Calculated properties

Q: What does DFT (r2SCAN) give for Cu1 Dy3 Se7 Si1 (P6_3)?
A: The static dielectric constant is 16.3.

Task: estimate the r²SCAN and r²SCAN+rVV10 result for CdSe (cadmium selenide) (R3m).
Answer: static dielectric constant 9.7
Measurements on CdSe (P63mc) find a static permittivity of 10.2 (300 K, for longitudinal acoustic mode).

Q: What does DFT (r2SCAN) give for Bi2 O6 Sc1 Y1 (R3)?
A: The static dielectric constant is 30.3.

Q: What does DFT (r2SCAN) give for Ta2O5 (tantalum(V) oxide) (C2/m)?
A: The static dielectric constant is 37.3.
Measurements on Ta2O5 (phase not stated) find a static permittivity of 26.

Q: What does DFT (r2SCAN) give for Au1 La4 Li1 O8 (Cmmm)?
A: The static dielectric constant is 19.0.

Q: What does PBEsol+U give for Mg1 Mn1 O12 P3 Ti1 (Cc)?
A: The static dielectric constant is 11.1.

Task: estimate the DFT (r2SCAN) result for YWN3 (C2/c).
Answer: static dielectric constant 14.9

Task: estimate the r²SCAN and r²SCAN+rVV10 result for AgAuCl4 (silver tetrachloroaurate) (C2/c).
Answer: static dielectric constant 6.7

Q: What does r²SCAN and r²SCAN+rVV10 give for As1 Mg1 P1 Sr2 (Cmc2_1)?
A: The static dielectric constant is 13.5.

Task: estimate the r²SCAN and r²SCAN+rVV10 result for Mg1 S4 Sb2 (C2/m).
Answer: static dielectric constant 17.4

Task: estimate the DFT (r2SCAN) result for Fe1 Ru1 Si1 Ti1 (F-43m).
Answer: static dielectric constant 51.7

Q: What does DFT (r2SCAN) give for scheelite-type lanthanum arsenate?
A: The static dielectric constant is 14.5.

Task: estimate the r²SCAN+U and HSE06 result for NiP2TeO8 (P-1).
Answer: static dielectric constant 8.2

Q: What does r²SCAN+U and HSE06 give for Ba2Co2ClF7 (P21/m)?
A: The static dielectric constant is 9.9.

Task: estimate the DFT (r2SCAN) result for Ir1 P1 Te1 (Pbca).
Answer: static dielectric constant 21.6

Task: estimate the DFT (r2SCAN) result for O5 S1 Sb1 (P-1).
Answer: static dielectric constant 21.1

Task: estimate the r²SCAN+U and HSE06 result for pyroxene NaMnGe2O6.
Answer: static dielectric constant 9.0

Q: What does r²SCAN and r²SCAN+rVV10 give for CH5ClNO3PZn (P2_1/c)?
A: The static dielectric constant is 5.7.

Task: estimate the DFT (r2SCAN) result for double perovskite La2MgZrO6.
Answer: static dielectric constant 27.7

Task: estimate the r²SCAN and r²SCAN+rVV10 result for Hf1 S6 Ti1 (Pm).
Answer: static dielectric constant 11.7

Q: What does DFT (r2SCAN) give for γ-tantalum oxynitride?
A: The static dielectric constant is 34.6.

Task: estimate the DFT (r2SCAN) result for orthorhombic sodium fluoborate.
Answer: static dielectric constant 4.1

Q: What does r²SCAN+U and HSE06 give for Ba7Mn(BO3)6 (R-3)?
A: The static dielectric constant is 12.2.

Task: estimate the r²SCAN and r²SCAN+rVV10 result for Nd1 S2 Tl1 (R-3m).
Answer: static dielectric constant 21.9

Task: estimate the r²SCAN and r²SCAN+rVV10 result for Br4 Nb1 O1 Tl1 (C2).
Answer: static dielectric constant 13.8

Task: estimate the DFT (r2SCAN) result for Nd1 O2 Rb1 (R-3m).
Answer: static dielectric constant 16.9

Task: estimate the r²SCAN and HSE06 result for Ba2 Cu1 O6 W1 (I4/mmm).
Answer: static dielectric constant 22.9

Task: estimate the r²SCAN and r²SCAN+rVV10 result for Ga2SeS2 (I41md).
Answer: static dielectric constant 7.6

Q: What does r²SCAN and r²SCAN+rVV10 give for Cd4 S1 Te3 (Pmm2)?
A: The static dielectric constant is 10.5.

Q: What does DFT (r2SCAN) give for Cu2 Hg1 S2 Se2 Si1 (Fmm2)?
A: The static dielectric constant is 14.9.

Q: What does DFT (r2SCAN) give for Ag2 Al1 Ga1 O4 (P-3m1)?
A: The static dielectric constant is 10.3.

Q: What does r²SCAN+U and HSE06 give for Cs4CdNi3F12 (R-3m)?
A: The static dielectric constant is 6.4.